Formula; Case; Theory; Result
Ni(Me-amd)2 adsorbed on Al/Ni-terminated NiAl(110); Me-amd: N,N'-dimethylacetamidinate; rev-vdW-DF2; "minimum Ni(ads)-Ni(surf) bond distance 2.50 angstrom; smallest bond length between Ni of the adsorbate and Al of the surface 2.62 angstrom; smallest bond length between N of the adsorbate and Al of the surface 2.00 angstrom; d_Ni–N of the adsorbed species 1.95 angstrom; longest C–N bond in the adsorbed species 1.48 angstrom; C–C bond distance in the adsorbate 1.51 angstrom"
Ni(acac) adsorbed on Ni(111); acac: acetylacetonate; rev-vdW-DF2; "minimum Ni(ads)-Ni(surf) bond distance 2.30 angstrom; smallest bond length between O of the adsorbate and Ni of the surface 2.03 angstrom; r_max(C–C), adsorbate-internal bonds 1.51 angstrom; longest Ni–O bond in the adsorbed species 1.96 angstrom; longest C–O bond in the adsorbed species 1.30 angstrom"